First-principles data

Q: What does VASP (PBEsol) give for B-doped Si (10^20.02 cm⁻³) grown at 900 °C?
A: The log10 of the holes per cm³ is 20.02 and the supersaturation is 0.101 eV.

Task: estimate the HSE06 defect energies with mass action result for niobium-doped WS2 containing 30 mol% MoS2, with a dopant concentration of 10^19.5 cm⁻³, after growth in 10^−4 bar of hydrogen at 900 °C and anion share 1 followed by annealing at 550 °C (remark: hydrogen from H2 or its compound with the anion, whichever gives it the lower chemical potential).
Answer: log10 of the holes per cm³ 18.37 and supersaturation -0.542 eV

Q: What does VASP (PBEsol with hybrid band edges) give for beryllium-doped GaAs with a dopant concentration of 10^18.85 cm⁻³, grown at 1000 °C and anion share 0.15?
A: The log10 of the holes per cm³ is 18.85, the log10 of the compensating charge per cm³ is 14.98, the log10 of the solubility per cm³ is 19.89 and the supersaturation is -0.530 eV.

Q: What does VASP (PBEsol with hybrid band edges) give for cadmium-doped GaAs with a dopant concentration of 10^17 cm⁻³, grown at 900 °C and anion share 0?
A: The log10 of the holes per cm³ is 17.05, the log10 of the compensating charge per cm³ is 13.52 and the supersaturation is -0.509 eV.